DFT results

| crystal | case | theory | remark | result |
|---|---|---|---|---|
| gas-phase reaction WCl2(OiPr)4 → WCl(OiPr)4 + Cl | - | PBE0-D3(BJ) | - | bond dissociation enthalpy at 298 K 328.6 kJ mol⁻¹; ΔS of reaction at T = 298 K and p = 1 bar 142 J/(mol K) |
| gas-phase reaction WO2(OiPr)2 → WO2(OiPr) + OiPr | - | PBE0-D3(BJ) | not checked against measurements | bond dissociation enthalpy at 298 K 443.4 kJ mol⁻¹; ΔS of reaction at T = 298 K and p = 1 bar 203 J/(mol K) |
| gas-phase reaction Pd(tfac)2 → Pd(tfac) + tfac | tfac: trifluoroacetylacetonato | CCSD(T)//PBE0-D3(BJ) | not checked against measurements | bond dissociation enthalpy at 298 K 353.6 kJ mol⁻¹ |
| gas-phase reaction Ga(C5Me5) → Ga + C5Me5 | - | CCSD(T)//PBE0-D3(BJ) | not checked against measurements | bond dissociation enthalpy at 298 K 333.6 kJ mol⁻¹ |